| Compound | Space group | Theory | Bulk modulus K [GPa] |
|---|---|---|---|
| Ti2Co3Si | #194 | r2SCAN | 222 |
| LaPd2Zn2 | #139 | HSE06 | 90 |